DFT results

Formula; Space group; Method; Result
orthorhombic inverse perovskite Sr3SiO; -; r2SCAN+SOC; "valence-band spin splitting Δv 0.00 meV; spin-splitting coefficient αVB 0.00 eV Å; CB spin splitting 0.00 meV; CB spin-splitting coefficient α 0.00 eV Å"
Rb4GeO4; P2_1/c; DFT (r2SCAN); "average Bader volume per Rb atom 26.2 Å^3; average Bader volume per Ge atom 8.4 Å^3; average Bader volume per O atom 18.5 Å^3"
Li4TeO5; P-1; DFT (r2SCAN); "average Bader volume per Li atom 3.0 Å^3; average Bader volume per Te atom 8.4 Å^3; average Bader volume per O atom 14.2 Å^3"
RbSrInBr6; P-31c; r2SCAN+rVV10; E_f -1.67 eV per atom